DFT results

[PET-OMat-S (machine-learned potential)] Na2ZnSnS4 (I-42m): B0 = 36 GPa
[DFT (PBEsol)] CuAgAl₂Te₄ (I4̄, No. 82): B0 = 54 GPa
[SevenNet-0 (machine-learned potential)] LiSnAs (R-3m): B0 = 33 GPa
[DFT (PBEsol)] Ca₂PdCuN₂ (Pmmm, No. 47) (remark: doubtful: it relaxed to a cell whose proportions differ from the given one's by over 8%): B0 = 104 GPa
[PET-OMat-S (machine-learned potential)] Fe₆Ir₂RhAu₃ (C2/m, No. 12): B0 = 161 GPa
[PET-MAD-S 1.6 (machine-learned potential)] CsRbCa₂As₂ (P4mm, No. 99): B0 = 22 GPa
[PET-OMAD-S+D3(BJ) (machine-learned potential)] Sr₄P₂ClBr (P2/m, No. 10): B0 = 37 GPa
[PET-MAD-S 1.6 (machine-learned potential)] Ti3IrRhIn3 (P-6): B0 = 131 GPa
[MACE-MPA-0 (machine-learned potential)] Ba3TiZr2O9 (P-3m1): B0 = 153 GPa
[DFT (PBEsol)] ordered Hf₀.₇₅Ti₀.₂₅C (P4/mmm, No. 123): B0 = 249 GPa
[DFT (PBEsol)] CdHg3Sn4S4 (Cm): B0 = 29 GPa
[PET-OMat-S (machine-learned potential)] Ta2ZnC (R3m): B0 = 161 GPa